Computed values

GGA-PBEsol gives a bcc Fe(1 1 1) slab (slab thickness = 8.2 Å) a density of states within about 0.2 eV of the Fermi energy of 1.106 states/eV per atom, a spin polarization near E_F of 6.11 % and a highest spin moment of any atom of 2.827 μB.
GGA-PBEsol predicts that cubic Al3InAs4 (P-43m) has a maximum zone-centre vibrational frequency of the computational cell of 360.0 1/cm.
GGA-PBEsol gives a two-dimensional structure of trigonal ScAgP2S6 (P-31c) (2-layer stack) an electron affinity (EA) of 4.2 eV.
revTPSS predicts that a two-dimensional structure of monoclinic WMoS4 (Pm) (3-layer stack) (remark: doubtful) has an E_vac − E_VBM of 5.3 eV.
r²SCAN predicts that orthorhombic NbTi3C4 (Pmmm) has a density of states within about 0.4 eV of the Fermi energy of 0.240 states/eV per atom.
PET-MAD-S 1.6 (machine-learned potential) gives monoclinic ZrTiSiGe (P2_1/m) a shear modulus (VRH average) of 75.29 GPa and a modulus of elasticity (Hill average) of 188.4 GPa.
HSE06@PBE predicts that monoclinic HfGe2Si3N8 (Pm) has a calculated band-gap energy of 4.1 eV.
DFT-LDA gives Al4Te2SeS (P3m1) a calculated band-gap energy of 0.8 eV.